First-principles data

- monoclinic Au5Cu7 [C2/m], Va(Cu)^{0} (site 1 of 4), supercell of 36 atoms: r²SCAN+D3(BJ)-ATM+SOC electronic density of states near the Fermi level (within about 0.4 eV) 0.295 states/eV per atom
- AgRhF5 [C2/c], neutral F vacancy (site 3 of 3), 28-atom cell: HSE06 hybrid DFT electronic density of states near the Fermi level (within about 0.4 eV) 0.118 states/eV per atom, spin polarization near the Fermi level -91.75 %, net spin magnetization integrated over the cell 3 Bohr magnetons, largest single-site spin moment (m_max) 0.594 Bohr magnetons
- tetragonal CoSiTa4 [P4/mcc], Va(Si)^{0}, supercell of 24 atoms: r2SCAN meta-GGA electronic density of states near the Fermi level (within about 0.4 eV) 0.782 states/eV per atom
- cubic CoMnSnTi [F-43m], Mo(Mn), site fraction 1/8: GGA-PBEsol electronic density of states near the Fermi level (within about 0.4 eV) 0.930 states/eV per atom
- L12 CrPt3 [Pm-3m], Al substituting for Cr, 1 in 8: r2SCAN meta-GGA electronic density of states near the Fermi level (within about 0.4 eV) 1.048 states/eV per atom, spin polarization near the Fermi level 46.30 %, net spin magnetization integrated over the cell 21.35 Bohr magnetons, largest single-site spin moment (m_max) 3.240 Bohr magnetons
- tetragonal Co5Fe8Ni3 [P4mm], Ru(Fe) (site 8 of 8), Ru doping level: 12.5%: HSE06 hybrid DFT electronic density of states near the Fermi level (within about 0.4 eV) 0.291 states/eV per atom, spin polarization near the Fermi level -22.39 %, net spin magnetization integrated over the cell 36.77 Bohr magnetons, largest single-site spin moment (m_max) 3.444 Bohr magnetons
- orthorhombic Ca2Ge3MgPt4 [C222], Va(Ca)^{0}, supercell of 30 atoms: r2SCAN meta-GGA electronic density of states near the Fermi level (within about 0.4 eV) 0.455 states/eV per atom
- tetragonal NPtRhSr2 [P4/mmm], As(N), site fraction 1/6: HSE06 hybrid DFT electronic density of states near the Fermi level (within about 0.4 eV) 0.238 states/eV per atom